First-principles data

* α-AlF3(01-12), six-coordinated site, reaction Al(hfac)2* + F* + Hhfac(g) → Al(hfac)3* + HF(g) at a top Al atom (originally bonded to 6 F), 1.92 nm² slab cell: rev-vdW-DF2//r²SCAN+rVV10 (remark: not checked against measurements; a state may be metastable) reaction energy of the ligand's uptake 1.40 eV
* fluorine-terminated m-ZrO2(-111) with a F surface density of 18.0 nm⁻², reaction ZrCl2* + F* + SiCl4(g) → ZrCl3* + SiFCl3(g) at a top Zr atom (originally bonded to 6 F; already out on the surface, 6.4 Å from its lattice site), restructured surface, 1.33 nm² supercell: rev-vdW-DF2//r²SCAN+rVV10 (remark: not checked against measurements; the surface has many rebuilt forms, and lower ones may exist; the surface is metastable, as it has a lower form) reaction energy of the ligand's uptake -0.22 eV
* GaF3(01-12) with one added GaF3 unit, reaction Ga(NMe2)2* + F* + HNMe2(g) → Ga(NMe2)3* + HF(g) at the added Ga atom (originally bonded to 6 F), 2.01 nm² slab cell: r²SCAN+rVV10 (remark: not checked against measurements; a state may be metastable) reaction energy of the ligand's uptake 0.96 eV